## rock-salt NaBr (space group Fm-3m)
PBE+D3(BJ) results
CBM effective mass: 0.31 mₑ

## Y3Sc2AlN6 (space group Cm)
rSCAN results
CBM effective mass: 0.25 mₑ

## Ge$_{2}$NbO$_{8}$Sc (space group I$\bar{4}$)
DFT (PBE) results
remark: doubtful
CBM effective mass: 1.99 mₑ

## ordered Ge$_{0.6}$Si$_{0.4}$ (space group R3m), -2.4% biaxial strain parallel to (0001), zero out-of-plane strain
DFT-LDA results
remark: doubtful: the gap is so narrow that the bands may be inverted
CBM effective mass: 0.28 mₑ

## Cl$_{6}$K$_{5}$Rb (space group C2/m), biaxially strained by +2.25% in the (100) plane
DFT-LDA results
CBM effective mass: 0.43 mₑ

## alpha-alane (AlH$_{3}$)
r2SCAN meta-GGA results
CBM effective mass: 0.33 mₑ

## NiSnCl6 (space group R3), on the lattice of NiSnBr6
rev-vdW-DF2 results
CBM effective mass: 7.00 mₑ

## ordered Cd$_{0.4}$Zn$_{0.6}$Se$_{0.2}$Te$_{0.8}$ (space group R3m), [1$\bar{1}$00] axis strained uniaxially by -2.4%
DFT-LDA results
CBM effective mass: 0.06 mₑ

## ordered PbS$_{0.25}$Se$_{0.25}$Te$_{0.5}$ (space group Pmm2), biaxially strained by -0.8% in the (010) plane
r2SCAN meta-GGA results
remark: doubtful
CBM effective mass: 0.17 mₑ

## rock salt rubidium chloride
PBE+D3(BJ) results
CBM effective mass: 0.43 mₑ
lab value: electron mass = 1.038 m_e (polaron mass, low temperature, cyclotron resonance)

## ilmenite cadmium metastannate (space group R$\bar{3}$)
DFT (PBEsol) results
CBM effective mass: 0.16 mₑ

## ordered In$_{0.5}$Ga$_{0.5}$S (space group P$\bar{6}$m2)
DFT-LDA results
CBM effective mass: 0.15 mₑ

## ordered SrHf$_{0.5}$Zr$_{0.5}$O$_{3}$ (space group P4/mbm)
DFT (PBEsol) results
CBM effective mass: 0.67 mₑ

## CMnOSi (space group Cm), biaxially strained by -0.75% in the (001) plane
revTPSS results
CBM effective mass: 1.28 mₑ

## Cs2IBr (space group P4/mmm)
DFT (PBEsol) results
CBM effective mass: 0.29 mₑ

## ordered Sn$_{0.5}$Ge$_{0.5}$S (space group P4mm)
SCAN results
CBM effective mass: 0.33 mₑ

## Mg$_{2}$PbSeTe$_{2}$ (space group Imm2)
BLYP+D3 results
remark: doubtful
CBM effective mass: 0.87 mₑ

## Ge3TiO8 (space group C2/m), on the lattice of Ge3SiO8
LDA+U results
CBM effective mass: 1.30 mₑ

## Br$_{8}$Pb$_{3}$Sn (space group P$\bar{6}$m2)
GLLB-SC results
remark: doubtful
CBM effective mass: 1.45 mₑ

## Ca$_{2}$HfO$_{6}$Sn (space group Amm2)
DFT (PBE) results
CBM effective mass: 0.37 mₑ

## ordered PbS$_{0.2}$Se$_{0.4}$Te$_{0.4}$ (space group R3m), +2.4% biaxial strain parallel to (0001), zero out-of-plane strain
DFT (PBEsol) results
CBM effective mass: 0.12 mₑ

## ordered Sn$_{0.5}$Si$_{0.5}$O$_{2}$ (space group F$\bar{4}$3m), at the lattice parameters of GeSiO$_{4}$
DFT (PBEsol) results
CBM effective mass: 0.59 mₑ

## MgYLuO4 (space group I4mm)
DFT (PBE) results
CBM effective mass: 0.53 mₑ

## ordered LiNb$_{0.5}$Ta$_{0.5}$O$_{3}$ (space group R3), at the lattice parameters of Li$_{2}$NbBiO$_{6}$
DFT-LDA results
remark: doubtful
CBM effective mass: 2.68 mₑ

## ordered W$_{0.25}$Mo$_{0.75}$O$_{3}$, freestanding sheet, +1% in-plane biaxial strain
r2SCAN meta-GGA results
CBM effective mass: 0.66 mₑ

## ordered PbSe$_{0.2}$Te$_{0.8}$ (space group R$\bar{3}$m), [11$\bar{2}$0] axis strained uniaxially by -1.5%
LAK results
CBM effective mass: 0.16 mₑ

## Bi2FeAlO6 (space group R3, No. 146), biaxial ε_∥ = +3%, (0001) plane
r2SCAN meta-GGA results
remark: not the ground state; doubtful: two programs disagree under PBEsol
CBM effective mass: 2.45 mₑ

## AsBiF$_{2}$N$_{2}$ (space group C2/c)
PBE+D3 results
remark: doubtful: the k-points may have missed a band edge, or a crossing of bands
CBM effective mass: 0.78 mₑ

## ordered AsTeCl$_{0.5}$I$_{0.5}$ (space group P3m1)
GLLB-SC results
CBM effective mass: 0.24 mₑ

## 19H-silicon carbide
DFT (PBEsol) results
CBM effective mass: 0.41 mₑ
lab value: SiC (alpha, wurtzite, P63mc): electron mass = 0.6 m_e (300 K)

## Al$_{3}$As$_{2}$P (space group Imm2)
r2SCAN meta-GGA results
remark: doubtful
CBM effective mass: 0.32 mₑ

## ordered Cs$_{0.5}$Rb$_{0.5}$F (space group P4/mmm)
revPBE results
CBM effective mass: 0.45 mₑ